Crystal  Symmetry  Theory  Energy of mixing from Bi2O2Se and Y2O2Se in the I4/mmm structure [meV/atom]
Y3BiO4Se2  Amm2  HSE06 hybrid DFT  1.606